Simulation summary

formula & symmetry & case & method & remark & result \\
\hline
GaInZnO₄ & No. 160 & Si on the Ga site, ordered host, defect charge +1, defect density 1E20/cm³, carrier scattering of phonons omitted, direction-averaged & HSE06 (partly with r2SCAN force constants) + T-matrix and Boltzmann transport & the same calculation in r2SCAN missed its lab check on dopants that give free carriers; the defect's scattering is probably a little low; the real, disordered material conducts heat much less well & κL (300 K, defect IFC perturbation only) 24.3 W/(m K) \\
3C-GaP & - & Mg on the Ga site, 1×10²⁰ cm⁻³ of defects in the -1 charge state, neglecting phonon-carrier scattering & r2SCAN + T-matrix and Boltzmann transport & this method missed its lab check on dopants that give free carriers; the defect's scattering is probably a little low & kL (T = 300 K, boundary scattering length 20 nm) 7.02 W/(m K); kL (T = 300 K, boundary scattering length 100 nm) 16.6 W/(m K); kL (T = 300 K, boundary scattering length 1000 nm) 35.5 W/(m K) \\
3C-SiC & - & Fe on the C site, defect charge +2, 2S = 2, off-center Fe (vacancy-interstitial-like geometry), phonon-carrier scattering not included & HSE06 (partly with r2SCAN force constants) + T-matrix and Boltzmann transport & the same calculation in r2SCAN missed its lab check on dopants that give free carriers; the defect's scattering is probably a little low; leaves out scattering by the defect's spin or reorientation; may not be converged in the phonon mesh; rough, as it's largely extrapolated to long waves; from a small supercell, whose images affect the defect strongly & lattice thermal conductivity κL (300 K, 1e21 defects/cm³) 79.1 W/(m K) \\
wurtzite AlN & P63mc & Zn on Al's site, charge -1, no free-carrier scattering, 1e20 defects/cm³ & r2SCAN + T-matrix and Boltzmann transport & this method missed its lab check on dopants that give free carriers; the defect's scattering is probably a little low & κ_lat perpendicular to c at room temperature 168 W/(m K); lattice contribution to the thermal conductivity in the c direction at room temperature 163 W/(m K) \\
cubic BAs & No. 216 & interstitial Al, 1×10²⁰ cm⁻³ of defects in the +1 charge state, neglecting phonon-carrier scattering & PBEsol (partly with r2SCAN force constants) + T-matrix and Boltzmann transport & the same calculation in r2SCAN missed its lab check on dopants that give free carriers; rough, as its electronic state depends on the k-points; the force constants are rough & kL (T = 300 K, boundary scattering length 20 nm) 15.4 W/(m K); kL (T = 300 K, boundary scattering length 100 nm) 34.2 W/(m K); kL (T = 300 K, boundary scattering length 1000 nm) 63.5 W/(m K) \\
alpha-Al2O3 & R-3c & vacancy on O's site, neutral, 1e20 defects/cm³ & PBEsol (partly with r2SCAN force constants) + T-matrix and Boltzmann transport & the same calculation in r2SCAN missed its lab check; a lower structure may have been missed; this charge state may not be the stable one & κ_lat perpendicular to c at room temperature 32.5 W/(m K); lattice contribution to the thermal conductivity in the c direction at room temperature 33.1 W/(m K) \\
periclase (MgO) & - & P on the Mg site, 1×10²⁰ cm⁻³ of defects in the +3 charge state, neglecting phonon-carrier scattering & PBEsol (partly with r2SCAN force constants) + T-matrix and Boltzmann transport & the same calculation in r2SCAN missed its lab check on dopants that give free carriers & lattice thermal conductivity κL at room temperature in the mass-only approximation for defect scattering 53.3 W/(m K) \\
wurtzite ZnO & P63mc & As on Zn's site, charge +1, no free-carrier scattering, 1e20 defects/cm³, averaged over directions & PBEsol (partly with r2SCAN force constants) + T-matrix and Boltzmann transport & the same calculation in r2SCAN missed its lab check on dopants that give free carriers; rough, as an atom is too loosely held to be harmonic; rough, as it relaxed to another structure than r2SCAN's; that move may be an artifact of one k-point & lattice thermal conductivity κL at room temperature in the mass-only approximation for defect scattering 46.1 W/(m K) \\
beta-Ga2O3 & C2/m & C on Ga's site, tetrahedral Ga site, charge +1, C relaxed off the site, no free-carrier scattering, 1e20 defects/cm³, axes b < c < a & r2SCAN + T-matrix and Boltzmann transport & this method missed its lab check on dopants that give free carriers; the defect's scattering is probably a little low & a-axis phonon thermal conductivity at room temperature 11.8 W/(m K); κph (∥ b, T = 300 K) 18.3 W/(m K); phonon thermal conductivity normal to the (001) plane at room temperature 15.3 W/(m K) \\
C & No. 227 & - & PBEsol (partly with r2SCAN force constants) + Boltzmann transport (3- and 4-phonon scattering) & only informally compared with measurements & isotopically pure lattice thermal conductivity at room temperature 3160 W/(m K) \\
hexagonal GaN & - & Cr on the Ga site, defects with charge +1 and 2 unpaired electrons, no phonon scattering by free carriers, mean over crystal directions & HSE06 (partly with r2SCAN force constants) + T-matrix and Boltzmann transport & the same calculation in r2SCAN missed its lab check on dopants that give free carriers; the defect's scattering is probably a little low; leaves out scattering by the defect's spin or reorientation; the change in the bonds probably reaches beyond the atoms calculated; from a small supercell, whose images affect the defect strongly & phononic thermal conductivity at room temperature with 1 × 10¹⁷ defects per cubic centimeter 238 W/(m K); phonon thermal conductivity at room temperature and a defect density of 1 × 10¹⁸ cm⁻³ 238 W/(m K); kL (300 K, defect conc. 1e19 cm⁻³) 231 W/(m K); κ_latt(300 K) at a defect concentration of 1×10²⁰ cm⁻³ 191 W/(m K); lattice thermal conductivity κL (300 K, 1e21 defects/cm³) 111 W/(m K) \\
rutile SnO2 & P42/mnm & As on Sn's site, charge +1, no free-carrier scattering, 1e20 defects/cm³ & r2SCAN + T-matrix and Boltzmann transport & this method missed its lab check on dopants that give free carriers; the defect's scattering is probably a little low & κ_lat perpendicular to c at room temperature 35.1 W/(m K); lattice contribution to the thermal conductivity in the c direction at room temperature 50.7 W/(m K) \\
zinc-blende GeSi & - & W on the Si site, ordered structure, neutral charge state, 2 unpaired electrons, defect concentration 1×10²⁰ cm⁻³ & HSE06 (partly with r2SCAN force constants) + T-matrix and Boltzmann transport & the same calculation in r2SCAN missed its lab check; leaves out scattering by the defect's spin or reorientation; from a small supercell, whose images affect the defect strongly; the real, disordered material conducts heat much less well & lattice thermal conductivity κL at room temperature in the mass-only approximation for defect scattering 45.2 W/(m K); κL (300 K, defect IFC perturbation only) 62.9 W/(m K) \\
diamond cubic Si & Fd-3m & O on Si's site, charge -1, 1 unpaired electron, O relaxed off the site, like an interstitial beside a vacancy, no free-carrier scattering, 1e20 defects/cm³ & r2SCAN + T-matrix and Boltzmann transport & this method missed its lab check on dopants that give free carriers; leaves out scattering by the defect's spin or reorientation & lattice thermal conductivity κL at room temperature in the mass-only approximation for defect scattering 153 W/(m K); κL (300 K, defect IFC perturbation only) 62.9 W/(m K) \\
m-HfO₂ & - & Nb on the Hf site, charge state +1, free-carrier scattering neglected, defect concentration 1 × 10²⁰ cm⁻³, directionally averaged & HSE06 (partly with r2SCAN force constants) + T-matrix and Boltzmann transport & the same calculation in r2SCAN missed its lab check on dopants that give free carriers; the defect's scattering is probably a little low; the host's anharmonic force constants fit less well than usual & κL (300 K, defect IFC perturbation only) 12.7 W/(m K) \\
cubic AlSb & - & C on the Sb site, -1 charge state, excluding phonon scattering by free carriers & PBEsol (partly with r2SCAN force constants) + T-matrix and Boltzmann transport & the same calculation in r2SCAN missed its lab check on dopants that give free carriers; the defect's scattering is probably a little low & phononic thermal conductivity at room temperature with 1 × 10¹⁷ defects per cubic centimeter 40.7 W/(m K); phonon thermal conductivity at room temperature and a defect density of 1 × 10¹⁸ cm⁻³ 40.0 W/(m K); kL (300 K, defect conc. 1e19 cm⁻³) 35.3 W/(m K); κ_latt(300 K) at a defect concentration of 1×10²⁰ cm⁻³ 20.8 W/(m K); lattice thermal conductivity κL (300 K, 1e21 defects/cm³) 8.07 W/(m K) \\